| crystal | space group | theory | remark | formation enthalpy [eV per atom] | measured |
|---|---|---|---|---|---|
| KRbSn2O3 | #166 | PBEsol | - | -1.49 | - |
| Hf2Se3 | #11 | HSE06 | doubtful: it includes the strain energy of another functional's geometry | -1.40 | - |
| Ti3NbS8 | #164 | PET-MAD-S 1.6 (machine-learned potential) | doubtful: it includes the strain energy of another functional's geometry | -1.45 | - |
| Ga5AlP4As2 | #8 | PET-OMat-S (machine-learned potential) | - | -0.41 | - |
| NaO (disodium peroxide) | #64 | HSE06 | - | -1.05 | Na2O2 (P-62m): formation enthalpy = -504.6 kJ/mol (298 K) |
| Lu6IrTe2 | P-62m | optPBE-vdW | - | -0.79 | - |
| Ag2Se2S | #12 | PET-OMat-S (machine-learned potential) | - | 0.00 | - |
| Zr2NbCN2 | #164 | r2SCAN | - | -1.40 | - |